{"compound": "Ba₂IrSi₅", "space_group": "No. 38", "method": "r2SCAN", "ΔHf [eV atom⁻¹]": -0.49}
{"compound": "Ni₂Sn₂Y", "space_group": "No. 129", "method": "r2SCAN", "ΔHf [eV atom⁻¹]": -0.50}